When the gas-phase reaction Ni(dmap)2 + NH3 → Ni(NH2)(dmap) + Hdmap (dmap: 1-dimethylamino-2-propoxo) is calculated with ωB97M-V (remark: a ground state's spin is unsure; spin-contaminated), the imaginary frequency of the transition state (absolute value) is 982 cm-1, the internuclear distance of the partially broken N-H bond in the activated complex is 1.213 Å, the internuclear distance of the partially broken Ni-O bond in the activated complex is 2.436 Å, the forming O-H bond length in the transition state is 1.294 Å and the forming Ni-N bond length in the transition state is 2.000 Å.